Relaxed structures from a DFT study of a Ge dangling bond (backed by three O) near the interface of GeO2 on Ge(111)

They can include metastable forms and reference structures, such as a clean host or a free molecule. Learned potentials proposed many of the starting structures, and made any amorphous part.

A periodic cell (Ge119H3O64, charge -1), relaxed in r2SCAN:
186
Lattice="12.0419 0 0 -2.007 10.4286 0 0.332 0.7601 27.855" pbc="T T T"
Ge 4.223 0.226 0.779
Ge 6.195 3.701 0.81
Ge 2.1 3.636 0.935
Ge 4.116 7.239 0.861
Ge 11.924 0.32 0.98
Ge -0.007 7.168 0.976
Ge 10.107 3.771 1.107
Ge 8.148 0.254 1.172
Ge 8.187 7.292 1.203
Ge 0.036 9.575 1.468
Ge 4.162 2.54 1.626
Ge 2.099 6.036 1.587
Ge 6.106 6.049 1.608
Ge 0.071 2.596 1.827
Ge 8.107 2.595 1.849
Ge 4.097 9.485 1.796
Ge 10.113 6.042 1.979
Ge 8.092 9.545 2.049
Ge 0.082 9.546 4.046
Ge 4.135 2.545 4.119
Ge 2.091 6.031 4.085
Ge 6.109 6.026 4.111
Ge 4.105 9.511 4.237
Ge 0.099 2.574 4.263
Ge 8.104 2.594 4.285
Ge 10.125 6.032 4.385
Ge 8.119 9.525 4.436
Ge 4.09 4.873 4.94
Ge 2.116 1.398 4.994
Ge 6.099 1.402 5.048
Ge 2.058 8.348 4.961
Ge 10.116 1.446 5.104
Ge 0.129 4.885 5.068
Ge 8.063 4.905 5.1
Ge 6.078 8.308 5.067
Ge 10.167 8.378 5.099
Ge 4.087 4.866 7.412
Ge 2.112 1.394 7.476
Ge 6.11 1.408 7.497
Ge 10.117 1.435 7.534
Ge 0.124 4.869 7.511
Ge 8.072 4.897 7.547
Ge 2.077 8.341 7.452
Ge 6.084 8.317 7.518
Ge 10.144 8.36 7.559
Ge 4.11 0.233 8.288
Ge 12.12 0.265 8.322
Ge 2.122 3.708 8.336
Ge 6.048 3.724 8.327
Ge 10.111 3.763 8.306
Ge 0.098 7.171 8.341
Ge 4.063 7.152 8.306
Ge 6.103 10.651 8.295
Ge 8.094 7.207 8.381
Ge 10.104 3.768 10.742
Ge 6.119 10.649 10.742
Ge 2.133 10.658 10.739
Ge 2.134 3.715 10.815
Ge 6.033 3.717 10.786
Ge 4.076 7.132 10.778
Ge 0.098 7.152 10.786
Ge 10.111 10.7 10.771
Ge 8.076 7.196 10.861
Ge 8.072 2.567 11.448
Ge 0.098 9.505 11.442
Ge 0.067 2.616 11.542
Ge 4.12 9.452 11.539
Ge 10.103 6.058 11.649
Ge 4.086 2.491 11.722
Ge 2.083 6.02 11.723
Ge 6.047 6.001 11.715
Ge 8.111 9.53 11.66
Ge 8.078 2.59 13.848
Ge 0.101 9.476 13.833
Ge 0.061 2.644 13.974
Ge 4.169 9.42 13.978
Ge 10.073 6.03 14.114
Ge 8.127 9.534 14.148
Ge 4.074 2.418 14.248
Ge 6.023 5.927 14.227
Ge 2.019 6.046 14.232
Ge 1.911 1.281 14.745
Ge 10.062 1.511 14.683
Ge 6.23 1.277 14.764
Ge 8.087 4.806 14.829
Ge 10.198 8.387 14.787
Ge 2.086 8.465 14.803
Ge 6.156 8.281 14.918
Ge 3.942 4.725 15.05
Ge -0.015 4.885 14.998
H 8.25 4.625 16.332
O 6.872 0.758 16.352
O 1.275 1.064 16.407
O 9.86 2.108 16.352
O 10.664 8.572 16.515
O 2.037 9.014 16.521
O 6.467 8.27 16.689
O 3.76 4.289 16.765
O 4.008 7.215 17.268
Ge -1.286 10.108 17.347
O 1.366 6.544 17.418
Ge 0.203 5.231 17.45
O 6.248 5.581 17.677
Ge 5.653 7.221 17.837
Ge 2.444 7.839 17.767
O 9.104 10.419 17.843
Ge 10.163 1.462 17.94
Ge 6.982 1.251 18.014
O 6.289 2.852 18.069
O 1.195 3.943 18.145
Ge 2.928 3.846 18.223
O 10.865 5.83 18.317
O 3.255 2.163 18.549
O -0.11 9.982 18.628
O 8.599 1.142 18.654
O 11.058 2.697 18.762
Ge 6.832 4.35 18.782
O 8.561 4.346 18.84
O 4.053 10.484 18.858
O 8.537 7.1 19.284
O 2.443 8.338 19.427
Ge 2.457 0.953 19.546
O 3.549 4.88 19.502
Ge 9.568 5.663 19.485
O 5.817 7.759 19.482
Ge 3.082 9.817 20.126
Ge 7.376 7.894 20.31
O 7.738 9.592 20.333
Ge 11.777 2.6 20.378
O 6.189 4.421 20.412
O 1.087 1.478 20.454
O 1.748 10.84 20.58
Ge 4.523 4.623 20.923
O 0.253 4.114 20.955
O 9.915 5.466 21.136
O 10.427 1.877 21.249
O 4.041 9.53 21.539
O 0.338 6.762 21.681
Ge 7.929 10.699 21.662
O 3.971 3.259 21.873
O 4.523 6.046 21.923
O 7.219 7.168 21.9
Ge 11.4 5.182 22.224
O 6.429 10.746 22.547
O 0.236 9.585 22.594
O 9.264 10.012 22.57
Ge 5.857 6.67 22.869
Ge 0.74 7.911 22.866
Ge 3.838 9.012 23.198
O 2.438 7.995 23.323
H 8.571 0.669 23.438
O 2.077 1.862 23.426
Ge 3.384 3.012 23.495
O 5.196 8.038 23.722
Ge 0.039 10.627 23.974
O 6.337 5.43 24.051
O 2.804 4.515 24.185
Ge 9.164 9.829 24.278
O 3.94 10.359 24.327
O -0.135 7.602 24.381
O 8.715 8.174 24.532
O 4.641 2.439 24.594
O 7.959 10.916 24.941
O -1.366 10.328 24.951
O 1.263 10.389 25.211
Ge 4.783 0.818 25.274
O 9.934 3.137 25.748
Ge 2.917 5.107 25.816
Ge 6.154 5.505 25.795
Ge 0.412 6.823 25.808
O -0.121 5.159 25.934
O 9.208 5.81 25.888
O 2.145 6.665 25.969
Ge 8.48 7.376 26.041
Ge 10.109 1.506 26.347
O 4.511 5.547 26.347
O 6.782 7.054 26.329
Ge 10.351 4.646 26.54
O 6.838 4.289 26.882
O 5.213 0.947 26.956
O 2.351 3.986 27.035
O -0.165 7.81 27.12
O 11.649 1.377 27.174
H 4.428 8.167 27.202
O 8.703 1.007 27.259
O 8.93 8.434 27.344

A periodic cell (Ge119H3O64, charge +1), relaxed in r2SCAN:
186
Lattice="12.0419 0 0 -2.007 10.4286 0 0.332 0.7601 27.855" pbc="T T T"
Ge 4.198 0.18 0.806
Ge 6.192 3.664 0.823
Ge 4.107 7.205 0.846
Ge 2.102 3.599 0.919
Ge -0.03 7.121 0.852
Ge 11.915 0.28 0.972
Ge 10.094 3.727 1.122
Ge 8.132 0.205 1.175
Ge 8.177 7.264 1.191
Ge 0.014 9.518 1.44
Ge 2.077 6.006 1.539
Ge 4.155 2.504 1.63
Ge 6.097 6.019 1.602
Ge 0.071 2.559 1.81
Ge 4.082 9.442 1.802
Ge 8.097 2.546 1.853
Ge 10.113 6.017 1.936
Ge 8.084 9.512 2.049
Ge 0.072 9.504 4.028
Ge 4.13 2.518 4.12
Ge 2.078 6.008 4.052
Ge 6.106 6.001 4.105
Ge 0.097 2.546 4.249
Ge 4.099 9.481 4.242
Ge 8.1 2.562 4.289
Ge 10.132 6.011 4.354
Ge 8.114 9.497 4.437
Ge 4.08 4.852 4.918
Ge 2.05 8.318 4.947
Ge 2.109 1.365 4.974
Ge 6.093 1.375 5.046
Ge 0.127 4.86 5.049
Ge 10.117 1.421 5.097
Ge 8.069 4.883 5.077
Ge 6.073 8.281 5.066
Ge 10.162 8.349 5.091
Ge 4.082 4.853 7.395
Ge 2.069 8.322 7.441
Ge 2.105 1.375 7.462
Ge 6.104 1.391 7.495
Ge 10.117 1.42 7.528
Ge 0.121 4.856 7.497
Ge 8.075 4.884 7.531
Ge 6.079 8.3 7.518
Ge 10.14 8.343 7.555
Ge 12.118 0.251 8.319
Ge 2.119 3.694 8.316
Ge 6.047 3.713 8.307
Ge 10.112 3.75 8.293
Ge 4.054 7.136 8.297
Ge 0.094 7.155 8.334
Ge 2.093 10.644 8.275
Ge 6.103 10.639 8.281
Ge 8.092 7.192 8.373
Ge 10.105 3.763 10.734
Ge 2.119 10.65 10.727
Ge 6.12 10.647 10.727
Ge 2.139 3.712 10.802
Ge 6.035 3.712 10.771
Ge 4.07 7.129 10.774
Ge 0.092 7.151 10.785
Ge 10.107 10.694 10.776
Ge 8.072 7.193 10.857
Ge 8.075 2.564 11.435
Ge 0.074 2.622 11.529
Ge 0.09 9.5 11.456
Ge 4.116 9.458 11.508
Ge 10.102 6.053 11.641
Ge 4.088 2.483 11.703
Ge 2.07 6.014 11.718
Ge 6.045 5.998 11.697
Ge 8.104 9.528 11.659
Ge 8.083 2.598 13.836
Ge 4.174 9.445 13.941
Ge 0.094 9.481 13.857
Ge 0.07 2.635 13.973
Ge 10.041 6.061 14.117
Ge 4.08 2.411 14.233
Ge 6.021 5.941 14.207
Ge 2.046 6.074 14.25
Ge 8.113 9.542 14.155
Ge 10.068 1.524 14.679
Ge 1.92 1.287 14.77
Ge 6.243 1.291 14.76
Ge 8.073 4.808 14.823
Ge 10.182 8.41 14.815
Ge 2.108 8.504 14.798
Ge 6.128 8.296 14.907
Ge 3.959 4.718 15.025
Ge -0.029 4.914 14.958
O 6.936 0.798 16.35
H 8.23 4.627 16.329
O 1.259 1.07 16.439
O 9.971 2.16 16.359
O 2.145 9.098 16.516
O 10.581 8.575 16.578
O 6.319 8.316 16.707
O 3.787 4.269 16.753
O 3.89 7.063 17.351
Ge -1.283 10.118 17.382
Ge 0.245 5.313 17.502
O 1.092 6.836 17.533
O 6.292 5.642 17.716
Ge 5.554 7.228 17.835
Ge 2.416 7.922 17.781
Ge 10.222 1.528 17.947
Ge 7.04 1.301 17.998
O 9.153 10.483 18.008
O 6.333 2.904 18.052
Ge 3.025 3.861 18.241
O 1.313 4.184 18.334
O 3.239 2.154 18.515
O 8.648 1.317 18.672
O -0.094 9.975 18.664
O 11.139 2.766 18.797
Ge 6.816 4.385 18.8
O 8.58 4.501 18.909
O 4.133 10.553 18.886
O 11.165 5.76 19.051
O 8.544 7.34 19.341
O 2.498 8.413 19.441
O 3.718 4.839 19.523
O 5.729 7.781 19.48
Ge 2.512 0.943 19.551
Ge 9.383 5.856 19.618
Ge 3.162 9.874 20.143
Ge 7.238 8.031 20.334
Ge 11.82 2.517 20.394
O 7.494 9.735 20.388
O 1.177 1.508 20.514
O 6.293 4.4 20.468
O 1.805 10.875 20.6
Ge -0.327 5.599 20.878
Ge 4.619 4.575 20.988
O 0.329 4.03 21.119
O 10.461 1.919 21.295
O 10.001 5.728 21.264
O 0.701 6.862 21.411
O 4.124 9.571 21.548
Ge 7.842 10.778 21.743
O 7.237 7.128 21.833
O 4.026 3.198 21.877
O 4.577 6.003 21.972
O 9.168 9.968 22.546
O 0.227 9.466 22.55
O 6.372 10.966 22.645
Ge 0.878 7.873 22.85
Ge 5.924 6.641 22.897
Ge 3.941 9.027 23.201
O 2.101 1.78 23.35
O 2.557 7.954 23.26
Ge 3.404 2.937 23.49
H 8.576 0.766 23.566
O 5.309 8.061 23.692
Ge 0.056 10.561 23.918
O 6.433 5.402 24.046
O -0.075 7.191 24.136
O 2.791 4.43 24.154
Ge 9.151 9.765 24.267
O 3.996 10.325 24.366
O 8.733 8.105 24.513
O 4.632 2.364 24.604
O -1.334 10.204 24.881
O 7.978 10.871 24.933
O 1.31 10.255 25.097
Ge 4.79 0.747 25.29
Ge 0.405 6.667 25.733
O 9.891 3.068 25.757
Ge 2.943 5.035 25.787
Ge 6.198 5.457 25.798
O -0.14 5.02 25.9
O 9.243 5.768 25.859
O 2.138 6.58 25.887
Ge 8.506 7.327 26.044
O 4.533 5.534 26.254
O 6.806 7.013 26.322
Ge 10.1 1.443 26.364
Ge 10.325 4.568 26.561
O 6.847 4.239 26.888
O 5.169 0.867 26.968
O 2.393 3.926 27.014
O -0.17 7.751 26.964
O 11.659 1.304 27.147
H 4.44 8.145 27.187
O 8.697 0.921 27.258
O 8.946 8.405 27.329

A periodic cell (Ge119H3O64, net moment 1 μB), relaxed in r2SCAN:
186
Lattice="12.0419 0 0 -2.007 10.4286 0 0.332 0.7601 27.855" pbc="T T T"
Ge 4.192 0.182 0.812
Ge 6.178 3.642 0.787
Ge 4.096 7.183 0.842
Ge 2.097 3.572 0.933
Ge -0.038 7.097 0.886
Ge 11.918 0.252 0.983
Ge 10.089 3.688 1.116
Ge 8.124 0.184 1.185
Ge 8.169 7.233 1.181
Ge 0.018 9.497 1.446
Ge 4.154 2.492 1.647
Ge 2.072 5.979 1.551
Ge 6.089 5.992 1.587
Ge 0.067 2.53 1.819
Ge 8.079 2.528 1.842
Ge 4.072 9.421 1.794
Ge 10.1 5.978 1.936
Ge 8.08 9.482 2.041
Ge 0.079 9.477 4.024
Ge 4.136 2.501 4.128
Ge 2.079 5.979 4.064
Ge 6.106 5.979 4.093
Ge 4.097 9.459 4.232
Ge 0.098 2.518 4.252
Ge 8.093 2.542 4.276
Ge 10.126 5.973 4.346
Ge 8.118 9.47 4.424
Ge 4.089 4.832 4.925
Ge 2.055 8.293 4.948
Ge 2.117 1.337 4.966
Ge 6.096 1.35 5.046
Ge 10.11 1.396 5.084
Ge 0.122 4.829 5.052
Ge 8.061 4.856 5.075
Ge 6.076 8.263 5.051
Ge 10.166 8.313 5.068
Ge 2.119 1.341 7.444
Ge 4.101 4.83 7.398
Ge 2.084 8.295 7.439
Ge 6.114 1.366 7.493
Ge 10.116 1.391 7.513
Ge 0.118 4.816 7.497
Ge 8.075 4.855 7.525
Ge 6.091 8.284 7.5
Ge 10.148 8.3 7.522
Ge 2.133 3.662 8.286
Ge 6.061 3.682 8.323
Ge 10.1 3.713 8.303
Ge 0.105 7.122 8.311
Ge 4.079 7.119 8.288
Ge 2.108 10.617 8.274
Ge 6.109 10.617 8.293
Ge 10.117 10.635 8.261
Ge 8.096 7.165 8.356
Ge 10.093 3.719 10.748
Ge 2.137 10.626 10.727
Ge 6.13 10.623 10.747
Ge 10.119 10.645 10.696
Ge 2.149 3.676 10.756
Ge 6.053 3.681 10.792
Ge 0.111 7.111 10.751
Ge 4.104 7.11 10.758
Ge 8.087 7.159 10.836
Ge 0.088 2.558 11.438
Ge 0.096 9.463 11.395
Ge 8.069 2.522 11.528
Ge 4.129 9.431 11.53
Ge 10.117 6.028 11.611
Ge 8.135 9.497 11.623
Ge 4.089 2.469 11.697
Ge 2.11 5.979 11.653
Ge 6.065 5.968 11.711
Ge 0.118 2.612 13.845
Ge 0.118 9.439 13.783
Ge 8.077 2.538 13.967
Ge 4.19 9.403 13.972
Ge 2.064 5.996 14.147
Ge 10.127 5.998 14.065
Ge 8.19 9.52 14.111
Ge 4.075 2.406 14.225
Ge 6.054 5.906 14.232
Ge 10.152 1.508 14.64
Ge 1.933 1.246 14.685
Ge 2.096 8.402 14.713
Ge 6.167 1.231 14.842
Ge 8.14 4.809 14.837
Ge 6.202 8.286 14.848
Ge 10.239 8.347 14.783
Ge 0.047 4.833 14.901
Ge 3.963 4.709 15.067
O 10.218 2.175 16.311
H 8.329 4.725 16.348
O 1.323 1.032 16.366
O 1.85 8.895 16.438
O 10.647 8.546 16.546
O 6.365 0.68 16.555
O 6.493 8.389 16.633
O 3.753 4.368 16.819
O 4.013 7.305 17.165
Ge -1.207 10.098 17.335
Ge 0.144 5.466 17.542
O 6.327 5.781 17.729
O 6.749 3.119 17.753
Ge 5.639 7.386 17.773
Ge 2.476 7.937 17.756
Ge 10.259 1.47 17.888
Ge 6.994 1.407 18.001
O 1.459 6.582 18.04
O 9.252 10.475 18.004
O 1.085 4.01 18.102
Ge 2.816 3.931 18.221
O 8.646 0.996 18.329
O 3.204 2.255 18.602
O -0.038 10.011 18.637
Ge 6.846 4.504 18.785
O 10.881 2.737 18.928
O 8.541 4.706 19.203
O 11.124 5.956 19.296
O 2.794 8.73 19.256
O 6.142 0.908 19.42
O 5.753 7.982 19.408
O 8.615 7.558 19.491
Ge 2.445 1.003 19.565
O 3.397 4.936 19.556
Ge 9.384 6.053 19.878
Ge 3.166 10.134 20.197
O 6.058 4.288 20.322
Ge 11.718 2.556 20.449
Ge 7.21 8.19 20.357
O 1.042 1.49 20.476
O 7.381 9.9 20.488
O 1.665 10.884 20.68
Ge 4.435 4.604 20.904
Ge -0.332 5.665 21.015
O 0.304 4.061 21.119
O 10.456 2.015 21.525
O 10.018 5.858 21.527
O 0.813 6.839 21.543
O 4.043 9.628 21.607
O 3.89 3.239 21.849
O 7.155 7.135 21.767
O 4.512 6.022 21.917
Ge 7.789 10.874 21.874
O 0.215 9.466 22.617
O 9.106 9.954 22.579
Ge 5.856 6.645 22.848
O 6.322 11.032 22.787
Ge 0.903 7.893 22.939
Ge 3.934 9.079 23.251
O 2.039 1.796 23.384
O 2.557 8.012 23.428
Ge 3.338 2.964 23.474
H 8.53 0.756 23.722
O 5.306 8.081 23.668
O 6.368 5.405 24.001
Ge 0.036 10.581 23.96
O 2.736 4.449 24.172
O -0.086 7.212 24.202
Ge 9.151 9.717 24.291
O 4.008 10.353 24.445
O 8.779 8.043 24.509
O 4.608 2.396 24.551
O -1.353 10.201 24.918
O 7.958 10.778 24.996
O 1.291 10.32 25.15
Ge 4.777 0.808 25.3
O 9.907 3.019 25.738
Ge 2.922 5.024 25.808
Ge 6.17 5.445 25.757
Ge 0.386 6.649 25.779
O -0.147 4.995 25.91
O 9.218 5.707 25.873
O 2.114 6.562 25.973
Ge 8.505 7.278 26.036
O 4.514 5.539 26.245
O 6.798 6.99 26.29
Ge 10.099 1.405 26.38
Ge 10.321 4.517 26.557
O 6.812 4.217 26.847
O 5.155 0.983 26.975
O 2.403 3.892 27.029
O -0.204 7.724 27.008
O 11.659 1.292 27.162
H 4.419 8.124 27.183
O 8.681 0.921 27.269
O 8.935 8.365 27.318

A periodic cell (Ge119H3O64, charge +1), relaxed in r2SCAN:
186
Lattice="12.0419 0 0 -2.007 10.4286 0 0.332 0.7601 27.855" pbc="T T T"
Ge 4.183 0.182 0.814
Ge 6.178 3.66 0.797
Ge -0.046 7.109 0.838
Ge 4.09 7.2 0.847
Ge 2.094 3.589 0.921
Ge 11.903 0.274 0.991
Ge 10.078 3.713 1.126
Ge 8.111 0.2 1.195
Ge 8.161 7.254 1.186
Ge 0.001 9.507 1.436
Ge 2.06 5.997 1.538
Ge 4.147 2.503 1.636
Ge 6.081 6.011 1.596
Ge 0.06 2.555 1.817
Ge 4.062 9.434 1.808
Ge 8.075 2.545 1.853
Ge 10.098 6.007 1.932
Ge 8.067 9.501 2.053
Ge 0.059 9.496 4.024
Ge 4.121 2.518 4.123
Ge 2.061 6.001 4.056
Ge 6.092 5.997 4.104
Ge 4.082 9.477 4.246
Ge 0.084 2.542 4.253
Ge 8.081 2.562 4.288
Ge 10.118 6.006 4.352
Ge 8.098 9.49 4.439
Ge 4.067 4.85 4.923
Ge 2.099 1.359 4.967
Ge 6.08 1.372 5.049
Ge 2.035 8.312 4.95
Ge 10.099 1.417 5.091
Ge 0.109 4.853 5.056
Ge 8.053 4.88 5.079
Ge 6.057 8.278 5.068
Ge 10.148 8.344 5.091
Ge 4.07 4.851 7.402
Ge 2.058 8.32 7.444
Ge 2.095 1.371 7.452
Ge 6.091 1.39 7.497
Ge 10.097 1.416 7.523
Ge 0.099 4.846 7.505
Ge 8.058 4.88 7.535
Ge 6.064 8.302 7.52
Ge 10.127 8.34 7.555
Ge 12.104 0.254 8.303
Ge 2.104 3.687 8.309
Ge 6.034 3.709 8.319
Ge 10.086 3.738 8.31
Ge 0.083 7.15 8.327
Ge 4.043 7.135 8.302
Ge 2.082 10.644 8.276
Ge 6.086 10.64 8.292
Ge 8.075 7.19 8.369
Ge 6.102 10.648 10.742
Ge 2.107 10.655 10.729
Ge 2.122 3.704 10.792
Ge 6.02 3.708 10.788
Ge 10.07 3.746 10.758
Ge 0.083 7.146 10.772
Ge 4.065 7.13 10.779
Ge 8.055 7.192 10.849
Ge 10.094 10.705 10.754
Ge 0.07 9.501 11.422
Ge 0.058 2.627 11.537
Ge 8.038 2.551 11.504
Ge 4.098 9.457 11.52
Ge 10.088 6.053 11.612
Ge 8.104 9.531 11.634
Ge 4.068 2.489 11.717
Ge 2.066 6.004 11.697
Ge 6.034 5.994 11.715
Ge 0.08 9.48 13.811
Ge 8.043 2.573 13.928
Ge 0.071 2.658 13.986
Ge 4.161 9.432 13.955
Ge 10.026 6.071 14.073
Ge 8.135 9.557 14.117
Ge 6.021 5.941 14.234
Ge 2.067 6.047 14.22
Ge 4.063 2.412 14.251
Ge 10.076 1.53 14.673
Ge 2.073 8.465 14.746
Ge 6.176 1.247 14.841
Ge 1.911 1.277 14.759
Ge 8.083 4.82 14.845
Ge 10.185 8.403 14.793
Ge -0.033 4.971 14.931
Ge 6.156 8.317 14.863
Ge 3.968 4.71 15.089
H 8.31 4.717 16.348
O 1.286 1.022 16.429
O 9.992 2.144 16.358
O 6.532 0.622 16.507
O 1.876 8.958 16.48
O 6.443 8.419 16.646
O 10.62 8.527 16.556
O 3.819 4.339 16.845
O 3.988 7.261 17.195
Ge -1.264 10.073 17.367
Ge 0.263 5.401 17.484
O 6.631 3.075 17.674
O 6.323 5.782 17.68
Ge 5.626 7.381 17.78
Ge 2.478 7.954 17.769
Ge 10.2 1.453 17.928
Ge 6.985 1.388 17.996
O 1.165 3.978 18.041
O 1.382 6.639 18.019
O 9.163 10.432 17.965
Ge 2.895 3.845 18.228
O 8.61 1.104 18.545
O 3.201 2.158 18.579
Ge 6.814 4.461 18.689
O -0.11 9.954 18.678
O 10.982 2.718 18.856
O 8.548 4.596 19.001
O 11.155 5.804 19.025
O 6.019 0.885 19.333
O 8.587 7.454 19.341
O 2.784 8.661 19.308
O 5.769 7.962 19.417
Ge 2.433 0.938 19.586
O 3.408 4.848 19.579
Ge 9.388 5.952 19.643
Ge 3.158 10.099 20.209
O 6.103 4.269 20.265
Ge 7.262 8.119 20.326
Ge 11.735 2.533 20.421
O 1.059 1.476 20.505
O 7.534 9.813 20.466
O 1.644 10.816 20.7
Ge -0.287 5.656 20.831
Ge 4.493 4.548 20.909
O 0.341 4.066 21.019
O 10.055 5.829 21.268
O 10.43 2.001 21.438
O 0.763 6.894 21.386
O 4.089 9.663 21.599
O 7.213 7.084 21.744
Ge 7.845 10.835 21.847
O 3.984 3.178 21.86
O 4.57 5.981 21.888
O 0.174 9.433 22.61
O 9.195 10.024 22.607
O 6.366 10.96 22.742
Ge 5.905 6.611 22.83
Ge 0.889 7.862 22.862
Ge 3.947 9.038 23.219
O 2.562 7.966 23.287
O 2.088 1.763 23.374
Ge 3.398 2.916 23.482
O 5.323 8.043 23.625
H 8.566 0.7 23.678
O 6.41 5.389 24
Ge 0.052 10.55 23.959
O -0.054 7.109 24.116
O 2.798 4.412 24.155
Ge 9.176 9.76 24.319
O 4.029 10.275 24.449
O 8.784 8.086 24.51
O 4.654 2.336 24.562
O -1.322 10.211 24.954
O 7.965 10.816 24.995
O 1.328 10.246 25.114
Ge 4.805 0.743 25.303
Ge 0.402 6.628 25.732
O 9.876 3.046 25.756
Ge 2.949 5.016 25.787
Ge 6.196 5.452 25.758
O -0.139 4.984 25.925
O 9.244 5.747 25.855
O 2.133 6.554 25.906
Ge 8.513 7.308 26.034
O 4.536 5.536 26.235
O 6.807 7.008 26.277
Ge 10.078 1.432 26.392
Ge 10.315 4.542 26.566
O 6.842 4.24 26.863
O -0.183 7.727 26.949
O 5.159 0.919 26.981
O 2.413 3.903 27.018
O 11.638 1.315 27.173
H 4.425 8.143 27.188
O 8.666 0.926 27.278
O 8.935 8.388 27.325

A periodic cell (Ge119H3O64, net moment 1 μB), relaxed in r2SCAN:
186
Lattice="12.0419 0 0 -2.007 10.4286 0 0.332 0.7601 27.855" pbc="T T T"
Ge 4.213 0.216 0.784
Ge 6.189 3.692 0.81
Ge 2.097 3.626 0.935
Ge 4.107 7.23 0.857
Ge 11.917 0.307 0.979
Ge -0.021 7.156 0.952
Ge 10.102 3.758 1.123
Ge 8.137 0.24 1.173
Ge 8.175 7.284 1.204
Ge 0.027 9.562 1.46
Ge 4.157 2.531 1.628
Ge 2.087 6.028 1.578
Ge 6.096 6.04 1.609
Ge 0.07 2.583 1.827
Ge 8.097 2.58 1.849
Ge 4.086 9.473 1.797
Ge 10.104 6.037 1.973
Ge 8.084 9.537 2.049
Ge 0.076 9.536 4.042
Ge 4.13 2.54 4.12
Ge 2.083 6.027 4.08
Ge 6.103 6.021 4.111
Ge 4.098 9.505 4.238
Ge 0.095 2.568 4.263
Ge 8.098 2.587 4.286
Ge 10.122 6.027 4.381
Ge 8.113 9.519 4.436
Ge 4.083 4.869 4.935
Ge 2.112 1.39 4.988
Ge 6.093 1.397 5.047
Ge 2.052 8.343 4.958
Ge 10.111 1.441 5.102
Ge 0.125 4.88 5.064
Ge 8.059 4.901 5.094
Ge 6.072 8.304 5.065
Ge 10.162 8.372 5.095
Ge 4.083 4.866 7.408
Ge 2.071 8.34 7.449
Ge 2.108 1.392 7.471
Ge 6.105 1.407 7.496
Ge 10.112 1.434 7.532
Ge 0.12 4.869 7.508
Ge 8.068 4.897 7.543
Ge 6.079 8.317 7.515
Ge 10.139 8.359 7.555
Ge 4.105 0.232 8.285
Ge 12.116 0.265 8.315
Ge 2.118 3.707 8.328
Ge 6.045 3.725 8.322
Ge 10.107 3.764 8.3
Ge 0.094 7.171 8.336
Ge 4.059 7.153 8.3
Ge 6.099 10.652 8.29
Ge 8.089 7.207 8.375
Ge 10.102 3.772 10.737
Ge 2.127 10.662 10.736
Ge 6.115 10.653 10.737
Ge 2.133 3.719 10.808
Ge 6.032 3.72 10.783
Ge 4.073 7.137 10.772
Ge 0.093 7.157 10.781
Ge 10.108 10.704 10.764
Ge 8.071 7.201 10.856
Ge 8.073 2.572 11.443
Ge 0.093 9.51 11.441
Ge 0.066 2.621 11.53
Ge 4.115 9.457 11.531
Ge 10.099 6.064 11.64
Ge 8.108 9.537 11.65
Ge 4.084 2.496 11.716
Ge 2.079 6.025 11.71
Ge 6.044 6.006 11.707
Ge 8.078 2.6 13.844
Ge 0.096 9.486 13.834
Ge 0.062 2.645 13.963
Ge 4.166 9.429 13.971
Ge 10.062 6.047 14.107
Ge 8.126 9.547 14.139
Ge 4.074 2.426 14.245
Ge 6.018 5.939 14.22
Ge 2.026 6.06 14.22
Ge 1.913 1.291 14.747
Ge 10.064 1.525 14.681
Ge 6.231 1.286 14.753
Ge 8.081 4.816 14.822
Ge 10.192 8.402 14.789
Ge 2.082 8.477 14.798
Ge 6.156 8.295 14.906
Ge 3.94 4.734 15.043
Ge -0.016 4.898 14.962
O 6.896 0.768 16.339
H 8.243 4.632 16.326
O 1.275 1.077 16.416
O 9.912 2.137 16.36
O 10.63 8.584 16.532
O 2.015 9.019 16.524
O 6.473 8.292 16.684
O 3.744 4.32 16.77
O 4.006 7.232 17.262
Ge 0.21 5.233 17.415
Ge -1.282 10.121 17.35
O 1.38 6.535 17.452
O 6.257 5.609 17.682
Ge 5.649 7.248 17.822
Ge 2.442 7.851 17.764
Ge 10.167 1.482 17.944
O 9.134 10.459 17.924
Ge 6.99 1.263 17.996
O 6.297 2.867 18.044
Ge 2.915 3.865 18.219
O 1.175 3.954 18.18
O 10.927 5.844 18.391
O 3.265 2.183 18.547
O -0.107 9.991 18.638
O 8.601 1.18 18.656
O 11.018 2.731 18.821
Ge 6.803 4.36 18.776
O 4.059 10.501 18.845
O 8.542 4.381 18.876
O 8.561 7.184 19.288
Ge 9.534 5.724 19.415
O 2.452 8.35 19.428
Ge 2.483 0.961 19.532
O 3.525 4.891 19.514
O 5.81 7.777 19.473
Ge 3.099 9.83 20.116
Ge 7.353 7.933 20.311
Ge 11.778 2.546 20.39
O 6.174 4.41 20.409
O 7.686 9.635 20.362
O 1.13 1.51 20.469
O 1.76 10.846 20.582
Ge 4.51 4.625 20.924
O 0.299 4.064 21.03
O 9.941 5.552 21.095
O 10.461 1.89 21.337
O 4.067 9.55 21.526
O 0.456 6.797 21.649
Ge 7.913 10.707 21.712
O 3.949 3.258 21.863
Ge -0.556 5.337 21.921
O 4.526 6.044 21.93
O 7.234 7.137 21.869
O 0.232 9.561 22.593
O 9.251 9.983 22.582
O 6.417 10.795 22.596
Ge 5.876 6.657 22.863
Ge 0.813 7.94 22.912
Ge 3.9 9.041 23.189
O 2.502 7.996 23.31
O 2.061 1.855 23.408
H 8.581 0.664 23.504
Ge 3.376 3.003 23.488
O 5.25 8.056 23.695
O 6.356 5.417 24.038
Ge 0.038 10.631 23.967
O 2.769 4.496 24.174
O -0.128 7.442 24.307
Ge 9.168 9.796 24.295
O 3.972 10.372 24.328
O 8.74 8.136 24.533
O 4.628 2.428 24.582
O -1.344 10.275 24.948
O 7.971 10.893 24.944
O 1.292 10.35 25.156
Ge 4.794 0.812 25.272
O 9.919 3.11 25.745
Ge 2.916 5.084 25.81
Ge 6.161 5.486 25.787
Ge 0.398 6.76 25.809
O -0.152 5.102 25.878
O 9.21 5.784 25.875
O 2.131 6.639 25.945
Ge 8.482 7.349 26.05
O 4.51 5.546 26.304
O 6.78 7.04 26.312
Ge 10.101 1.483 26.358
Ge 10.333 4.611 26.558
O 6.831 4.272 26.877
O 5.199 0.94 26.952
O 2.348 3.972 27.029
O -0.188 7.777 27.084
O 11.649 1.357 27.165
H 4.426 8.158 27.197
O 8.692 0.981 27.256
O 8.926 8.42 27.34
